Calculated properties

## (101) surface of α-cristobalite SiO2 with 4.9 Q³ silanols per nm², reaction O-Si(OEt)3* + H2 → O-SiH(OEt)2* + EtOH (co-reactant's ligand exchange; following O-H* + Si(OEt)4 → O-Si(OEt)3* + EtOH; the grafted Si is bonded to one O of the surface), calculated in a cell of 1.63 square nanometers
transition-state theory on HSE06-D3(BJ)//r²SCAN+rVV10 with a ωB97M-V cluster correction results
remark: r2SCAN+rVV10 missed its lab check on barriers
log10 of the gas-surface reaction rate per available site (s⁻¹) at a reactant partial pressure of 1 Torr and 100 °C: -25.8
log10 of the gas-surface reaction rate per available site (s⁻¹) at a reactant partial pressure of 1 Torr and 200 °C: -19.6
log10 of the gas-surface reaction rate per available site (s⁻¹) at a reactant partial pressure of 1 Torr and 300 °C: -15.5
log10 of the gas-surface reaction rate per available site (s⁻¹) at a reactant partial pressure of 1 Torr and 400 °C: -12.6